Simulation summary

With r²SCAN, we obtain for DyIr3B2 (P6/mmm) a number of 5d electrons per dysprosium atom in filled states of 2.1, a barycentre of the filled part of the Dy 5d band referenced to the Fermi energy of -3.35 eV, a number of 5d electrons per iridium atom in filled states of 7.8, a barycentre of the filled part of the Ir 5d band referenced to the Fermi energy of -3.75 eV, a number of 2p electrons per boron atom in filled states of 2.5 and a barycentre of the filled part of the B 2p band referenced to the Fermi energy of -5.11 eV.

With HSE, we obtain for Cs2In2As2O7 (Imm2) a theoretical minimum direct energy gap of 4.06 eV and a theoretical electronic band gap E<sub>g</sub> with SOC included of 4.02 eV.

With r²SCAN, we obtain for La<sub>2</sub>Y<sub>5</sub> (C2/c, #15) a Bader volume averaged over La sites of 38.1 Å3 and a Bader volume averaged over Y sites of 34.0 Å3.

Calculations on Co2Pd2Pt3 (C2/m) with r²SCAN yield a bulk modulus of 216 GPa.